Calculated properties

NpAsS in P4/nmm, (100) surface, 7.6 Å film by PBEsol+D3(BJ) → electron work function 3.78 eV
Hf3Sc5N8 in R-3m, #166 by optB88-vdW → density of states within about 0.4 eV of the Fermi energy 0.205 states/eV per atom
demicheleite-(I) (BiSI) in Pnma, neutral Bi vacancy, 24-atom cell, from the pure elements by rev-vdW-DF2 → formation energy E_f 3.13 eV
Sc7As2Te2 in Imm2, #44, neutral Te monovacancy (8-fold site), 33-atom supercell, elemental reference states by DFT-HSE06 (remark: doubtful: it includes the strain energy of another functional's geometry) → formation energy E_f 3.96 eV
CaCsHCl2 in P4/mmm, #123 by PET-MAD-S 1.6 (machine-learned potential) → cell volume per atom 27.6 Å3/atom
Tl3Ca in Pm-3m, #221 by DFT-HSE06 (remark: doubtful: it includes the strain energy of another functional's geometry) → E_form -0.25 eV/atom
chalcopyrite MgSiP2 in I-42d, #122, Ge substitutional on P, substituted fraction x = 1/20 by DFT (LDA) → net magnetic moment of the simulation cell (spin only) 0.987 μB, highest spin magnetic moment among all atomic sites 0.238 μB
Pb2OF2 in P42/nmc, #137, (100) surface, 16.3 Å thick film by r²SCAN+rVV10 → VBM depth below vacuum 6.56 eV
Co5Rh4 in I4/mmm, #139 by rev-vdW-DF2 → net magnetic moment μ 0.99 μ_B/atom
CrLaF6 in Fm-3m, #225 by MACE-MPA-0 (machine-learned potential) → K_0 72 GPa
Au2NiFe in P4mm, #99, neutral Ni monovacancy, 32-atom host supercell by DFT-PBEsol → density of states within about 0.4 eV of the Fermi energy 0.779 states/eV per atom, spin polarization near the Fermi level -58.11 %, net magnetic moment of the simulation cell (spin only) 26.89 μB, highest spin magnetic moment among all atomic sites 2.860 μB
cubic Mg2Ge, Li substitutional on Mg, substituted fraction x = 1/32 by r²SCAN+D3(BJ) (remark: doubtful: it includes the strain energy of another functional's geometry) → energy of substitution -0.01 eV
SnCdPb2Se4 in R3m, #160, (11-20) surface, 4.2 Å thick film by DFT (LDA) (remark: doubtful: it includes the strain energy of another functional's geometry) → surface energy σ 0.29 J/m2
AuNi in P4/nmm, #129, (100) surface, 11.3 Å thick film by DFT-r2SCAN → net magnetic moment μ 0.40 μ_B/atom
Au3Sc4Ge in R-3m, #166, neutral Sc monovacancy (14-fold site), 32-atom supercell, elemental reference states by DFT-PBEsol → formation energy E_f 1.76 eV
InCoTiS3 in P21/m, neutral In-on-Co antisite, 36-atom cell, from the pure elements by DFT-HSE06 (remark: doubtful: it includes the strain energy of another functional's geometry) → formation energy E_f 1.48 eV
YNiP in P63/mmc by DFT-r2SCAN → lattice constant a 3.871 Å, c-axis lattice parameter 15.58 Å
hexagonal GeSb4Te7 in P-3m1, Ir substituting for Sb (site 2 of 2), 1 in 12 by r²SCAN50 → computed largest energy gap near the Fermi level 1.809 eV, computed ε(lowest unoccupied) − ε(highest occupied) 1.809 eV [experimental value: GeSb4Te7 (amorphous): optical gap = 0.5 eV (film, optical transmission)]
RhCo3 in P4/mmm by DFT (LDA) → computed band gap 0.00 eV
AlCu2BS4 in C2, #5 by rMS-RPBEl → strong-absorption onset (α = 10 μm⁻¹) 3.102 eV, reflectance R at λ = 589 nm 23.63 %, real part of the complex refractive index at 589 nm 2.892, imaginary part of the refractive index at 589 nm 0.002, real part of the complex refractive index at 193 nm 2.757, imaginary part of the refractive index at 193 nm 1.233
akimotoite (MgSiO3) in R-3, #148, Re substitutional on Si, substituted fraction x = 1/8 by DFT-PBEsol (remark: doubtful: differences from other cells or methods may come from unequal k-meshes, smearings or other settings) → highest spin magnetic moment among all atomic sites 1.595 μB
GaZn2Sc3 in P4/mmm, #123, (110) surface, 7.0 Å thick film by DFT-PBEsol → density of states within about 0.2 eV of the Fermi energy 0.964 states/eV per atom
Mn2WSi in P4/mmm, #123 by r²SCANh → computed ε(lowest unoccupied) − ε(highest occupied) 0.183 eV
BiCu2LaO2Se2 in P4mm, #99 by DFT-HSE06 → computed largest energy gap near the Fermi level 1.031 eV, computed ε(lowest unoccupied) − ε(highest occupied) 1.031 eV
rock-salt HfC in Fm-3m, F substituting for C, 12.5% F by HSE12s → density of states within about 0.4 eV of the Fermi energy 0.191 states/eV per atom
MoNbSeTe3 in P3m1, #156, neutral Mo on the Se site, 24-atom host supercell by DFT-r2SCAN → density of states within about 0.4 eV of the Fermi energy 0.220 states/eV per atom, net magnetic moment of the simulation cell (spin only) 0.000 μB, highest spin magnetic moment among all atomic sites 0.000 μB
HfBa2O4 in I4/mmm, #139 by DFT-HSE06 → computed band gap 4.89 eV
Zr2S3 in P-31c, #163, Ti substitutional on Zr (site 2 of 3), substituted fraction x = 1/16 by HSE03 → density of states within about 0.4 eV of the Fermi energy 0.360 states/eV per atom
α-Sn in Fd-3m by DFT-PBEsol → density of states within about 0.4 eV of the Fermi energy 0.090 states/eV per atom
Zn2SnCdTe4 in I-4, #82, (100) surface, 13.0 Å thick film by r²SCAN+rVV10 (remark: doubtful: the cells may differ in a second way, such as a distortion that only some of them made, so their differences needn't come from the stated change) → surface energy σ 0.47 J/m2
Ag3Au3Cu in Imm2 by DFT-PBEsol → K_0 148 GPa
In4AuNi2 in R-3m, #166, (10-11) surface, 3.6 Å thick film by DFT-PBEsol (remark: doubtful) → density of states within about 0.2 eV of the Fermi energy 0.483 states/eV per atom